Crystal  Case  Theory  O-H distance in the transition state (breaking bond) [Å]  Magnitude of the transition state's imaginary frequency (rigid slab) [cm-1]  Net Bader charge on the adsorbate in the transition state [e]  Zero-point correction to the forward barrier [eV]
H transfer from adsorbed HCOOH to the surface, leaving adsorbed HCOO, on Ru(0001) already bearing 1.9 MeCp ligands per square nanometer  in-plane cell area 1.59 nm²  rev-vdW-DF2  1.33  1044  -0.42  -0.16